Computed values

[r2SCAN+rVV10] Sr-substituted polar orthorhombic ZrO₂ with Sr on 3.12% of cation sites and 1.56% of the O sites vacant to compensate it, (111) film at -1% biaxial strain, one quasi-random Zr31SrO63 cell, uniform polarization reversal with the polar and spacer layers swapping roles: anion switching displacement relative to the cations (mean) = 0.549 Å, average dynamical charge per anion along the switching path = -1.97 e